First-principles data

With HSE06, we obtain for BeAs2 in C2/c an average electron effective mass of 0.38 m0.
Calculations on M'-YTaO4 with PBEsol yield a directional harmonic mean hole mass ⟨1/m_h*⟩⁻¹ of 1.833 m0.